First-principles data

## CsTeSe3 (P21/c)
r2SCAN with independent particles and HSE06's gap, where absorption reaches 1 per μm results
remark: by direct transitions alone, 0.41 eV above the indirect gap
photon energy at which absorption reaches 1 per μm: 1.69 eV

## Zr4LaN5 (I4/m, No. 87)
DFT (r2SCAN) results
energy of formation: -1.74 eV per atom

## VBiSrO5(100) surface (P-1, No. 2)
DFT (r2SCAN) results
surface energy: 0.53 J/m²

## Ti5ZnN6 (C2/m, No. 12)
DFT (r2SCAN) results
mean linear thermal expansion at 300 K in the full quasi-harmonic approximation by r2SCAN: 9.3 10⁻⁶/K
share of the positive part of the expansion at 300 K that modes with a negative Grüneisen parameter cancel, by r2SCAN: 0.00 %

## AgYSb (F-43m, No. 216)
r2SCAN+rVV10 results
net moment: 0.00 μB per atom

## Mn3Co4Ga (I4/mmm), j: 0.62, double counting: fixed, bands: r2scan, kelvin: 600
r2SCAN+DMFT at 600 K with J = 0.62 eV and a fixed double counting, paramagnetic, with an assumed rate for phonons results
paramagnet's resistivity at 600 K by DMFT: 135 μΩ cm
paramagnet's Seebeck coefficient at 600 K by DMFT: -1 μV/K

## LaCa2GeN(101) surface (P4/mmm, No. 123)
DFT (r2SCAN) results
surface energy: 0.92 J/m²

## Co4YGe6 (I-42m, No. 121)
DFT (r2SCAN) results
bulk modulus: 144 GPa

## CuZn2GaS4 (I-42m)
r2SCAN, quasi-harmonic to first order results
mean linear thermal expansion at 300 K by r2SCAN: 8.3 10⁻⁶/K
mean linear thermal expansion from 300 to 1000 K by r2SCAN: 9.2 10⁻⁶/K
mean Grüneisen parameter at 300 K by r2SCAN: 1.03
thermal pressure coefficient at 300 K by r2SCAN: 2.00 MPa/K

## Ga2Pr2Ge (Immm, No. 71)
r2SCAN, with independent particles results
film's extinction coefficient k at 365 nm: 3.02
film's refractive index n at 365 nm: 2.38

## BiTiRuO6 (P312)
hybrid DFT (HSE06) results
calculated least direct gap: 1.67 eV

## FeMg2O4 (Cmmm, No. 65)
r2SCAN+U results
largest atomic moment: 1.95 μB
magnetisation: 0.00 T
lead of parallel spins over the best other order: -15 meV per magnetic atom